DFT (PBEsol) gives tetragonal SrAl2TiO6 [P4/mmm] (on the lattice of SrAl2ZrO6) an electron effective mass m* of 0.90 m0.
r2SCAN+D3(BJ) predicts that orthorhombic SiAsCl [Ima2] has an electron effective mass m* of 0.63 m0.
LAK predicts that pyrochlore Y2Ge2O7 [Fd-3m] has an electron effective mass m* of 0.35 m0.
DFT (PBE) gives orthorhombic MgScYO4 [Aem2] (at 6 GPa) an electron effective mass m* of 1.13 m0.